First-principles data

crystal & space group & functional & near-Fermi-level density of states (DOS, window half-width ≈ 0.2 eV) [states/eV per atom] & average Fermi velocity [10⁵ m/s] \\
\hline
OsSi2 & Fm-3m & AM05 & 0.644 & 6.476 \\